Computed values

## HfTa2MoC3(11-20) in R3m, 4.7 Å thick layer
r2SCAN meta-GGA results
WF: 3.76 eV

## RuRh2Pt(1 1 0) in P4mm, 3.8 Å thick layer
MACE-MPA-0 (machine-learned potential) results
E_surf: 2.29 J m⁻²

## D022 TaAl3, lanthanum incorporated on the tantalum sublattice, substituted fraction x = 1/9
OFR2 results
remark: doubtful: it includes the strain energy of another functional's geometry
ΔE_sub: 1.96 eV

## Ti4Co in I4/m
BEEF-vdW results
DOS near EF (about ±0.2 eV): 1.332 states/eV per atom

## Sc5TeSe5 in P-1, Br substituting for Se (site 3 of 3), 1 in 15
HSE06 hybrid DFT results
ΔE_sub: 1.06 eV

## Cs2CdPbO4 in P2/m
r2SCAN meta-GGA results
reciprocal of the direction-averaged inverse hole effective mass: 1.404 mₑ
isotropic shear modulus μ (Hill approximation): 34.98 GPa
aggregate Young's modulus Y (VRH): 91.48 GPa
Hill-averaged Poisson ratio: 0.308
polycrystalline longitudinal sound velocity: 4.119 km/s
polycrystalline transverse sound velocity: 2.170 km/s

## ZrTiNbN3(0 1 0) in C2/c, 9.3 Å thick layer
r2SCAN meta-GGA results
E_surf: 2.53 J m⁻²

## YbIr(1 1 0) in Pm-3m, 6.9 Å thick layer
HSE06 hybrid DFT results
remark: doubtful
DOS near EF (about ±0.2 eV): 1.111 states/eV per atom

## ordered In0.5Al0.5Se(1 0 0) in I4/mcm, 12.2 Å thick layer
DFT (PBEsol) results
E_surf: 0.18 J m⁻²

## GeSi2C3 in Cm, B substituting for Si (3-fold site), 1 in 12
vdW-DF3-opt2 results
calculated largest Eg near the Fermi energy: 0.321 eV
calculated highest occupied to lowest unoccupied eigenvalue gap: 0.000 eV

## LaScZn2 in P4/mmm
r2SCAN meta-GGA results
calculated electronic band gap: 0.00 eV

## La2Y2Sc2O9 in Cm, Ti substituting for Y (5-fold site), 1 in 4
LDA+U results
calculated largest Eg near the Fermi energy: 2.935 eV
calculated highest occupied to lowest unoccupied eigenvalue gap: 0.155 eV

## HfPt2Au in P4/mmm, (110) surface, 4.9 Å film
r2SCAN meta-GGA results
remark: doubtful
WF: 4.62 eV

## Sr3Mg2In9 in C2/m, neutral boron at an interstitial site, pure-element reservoirs, 28-atom supercell
r²SCAN+SOC results
remark: doubtful: it includes the strain energy of another functional's geometry
defect formation enthalpy ΔHf: 1.75 eV

## Ba3Ir4Ge16 in Fmmm
r2SCAN meta-GGA results
DOS near EF (about ±0.4 eV): 0.427 states/eV per atom

## TiTa2C2 in C2/c, (110) surface, 4.4 Å film
r2SCAN meta-GGA results
E_surf: 3.31 J m⁻²